When the (0 1 0) facet of AuPd5 (space group C2/m) (12.4 Å film) is calculated with optB88-vdW (remark: doubtful: it includes the strain energy of another functional's geometry), the surface formation energy is 1.85 J/m2.

When Ag3InGa2Se6 (space group C2/m) is calculated with SG4, the D(E) averaged from about 0.4 eV below to about 0.4 eV above E_F is 0.343 states/eV per atom and the enthalpy of mixing ΔH_mix from the R-3m end members AgInSe2 and AgGaSe2 is 5.778 meV atom⁻¹.

When AlCd11Fe2 (space group Cm) is calculated with PBEsol, the optical reflectance for 589 nm light is 67.01 %, the refractive index at a wavelength of 589 nm is 3.643, the imaginary part of the refractive index at 589 nm is 4.756, the refractive index at a wavelength of 193 nm is 0.352 and the imaginary part of the refractive index at 193 nm is 1.699.

We ran PBEsol on BiP2SbY4 (space group P4/mmm) and found that its average volume per atom is 25.8 A^3/atom.

We ran r²SCAN on a neutral In antisite on the Bi site in indium bismuthide (space group I4/m) (24-atom cell) and found that its D(E) averaged from about 0.4 eV below to about 0.4 eV above E_F is 0.505 states/eV per atom.

When C substituting for N in V3AsN (space group Cmcm) (1 in 6) is calculated with r²SCAN, the D(E) averaged from about 0.4 eV below to about 0.4 eV above E_F is 0.799 states/eV per atom.

We ran r²SCAN on the (11-20) facet of Cd4MgS2Te3 (space group R3m) (6.6 Å film) and found that its VBM depth below vacuum is 5.77 eV.

When the (010) surface of GaAlN2 (space group Cm) (4.7 Å film) is calculated with HSE06@PBE, the computed VBM–CBM gap is 2.85 eV.

When an ultrathin sheet of FeO3Pb (space group R-3) (2 layers) is calculated with r2SCAN+rVV10, the average nearest-neighbor distance ⟨d_NN⟩ is 1.947 angstrom, the out-of-plane distance between the outermost atoms is 10.98 angstrom and the average spacing between adjacent layers is 6.525 angstrom.

We ran r²SCAN on the (11-20) surface of Fe3Co5 (space group P3m1) (3.7 Å film) and found that its work function φ is 4.04 eV.

When the (10-10) facet of Co2Ga3Ni (space group P-3m1) (10.5 Å film) is calculated with PBEsol, the average nearest-neighbor distance ⟨d_NN⟩ is 2.393 angstrom, the film thickness t from the outermost nuclear positions is 9.368 angstrom and the shortest interatomic distance is 2.289 angstrom.

When C4Hf2SiTi (space group P3m1) is calculated with r2SCAN+D3(BJ)+SOC, the computed E_g (direct) is 1.238 eV.